Computed values

When Cs2NH5 [Cm] is calculated with PET-MAD-S 1.6+D3(BJ) (machine-learned potential), the bulk elastic modulus is 10 GPa.
When the (110) face of Rb2AgRhCl6 [Fm-3m] (thickness t = 10.5 Å) is calculated with vdW-DF, the IP is 5.79 eV.
We ran SOGGA on O substituting for N in NH4At [P-43m] (1 in 8) (remark: doubtful: it includes the strain energy of another functional's geometry) and found that its substitution energy is 3.11 eV.
We ran PET-MAD-S 1.6 (machine-learned potential) on a neutral vacancy on the Mg sublattice (site 2 of 3) in Mg3Zr2Ga3 [Pmmm] (relative to the pure elements, supercell of 32 atoms) and found that its defect formation enthalpy ΔH_f is 0.95 eV.
When K2CdSiTe4 [I-42m] is calculated with r²SCAN, the calculated E_gap is 1.43 eV.
We ran HSE on a neutral O interstitial in CaMgLa2 [P4mm] (32-atom cell) and found that its density of states within about 0.4 eV of the Fermi energy is 0.902 states/eV per atom.
When substitutional Ti on the Ta site (next to 5 Si, 2 Ta and 8 V) in Ta3NbV6Si6 [Amm2] (1 in every 6 substituted) is calculated with r²SCAN, the a-axis lattice constant is 4.888 Å, the length of lattice vector b is 12.90 Å, the c lattice constant is 7.112 Å, the average of the 15 shortest interatomic distances from the doping site is 2.929 Å and the per-atom volume change ΔV/V_0 is -0.123 %.
We ran r2SCAN+D3(BJ)-ATM on a 2D sheet of cupric sulfate (CuSO4) and found that its calculated largest energy gap near the Fermi level is 3.245 eV and its calculated occupied-unoccupied gap is 1.210 eV.
We ran WC on the (10-10) face of Sc3Ru3Ge2Si [P-62m] (thickness t = 6.0 Å) (remark: doubtful: it includes the strain energy of another functional's geometry) and found that its γ_surf is 2.20 J m⁻².
When iodine oxytrifluoride (IOF3) [P212121] is calculated with HSE06+D3(BJ), the calculated largest energy gap near the Fermi level is 5.004 eV and the calculated occupied-unoccupied gap is 5.004 eV.
We ran rSCAN on a neutral Ge antisite on the Sn site (site 1 of 3) in SnGe [P-6m2] (36-atom simulation cell, Ge-rich chemical potentials) (remark: doubtful: it includes the strain energy of another functional's geometry) and found that its defect formation enthalpy ΔH_f is 0.20 eV.
When BaMoW2Se3 [P21/m] is calculated with r²SCAN, the density is 8.707 g/cm³, the mean nearest-neighbour (NN) spacing is 2.770 Å, the a-axis lattice constant is 9.058 Å, the length of lattice vector b is 4.490 Å, the c lattice constant is 9.059 Å and the lattice angle β of the conventional cell is 119.8 °.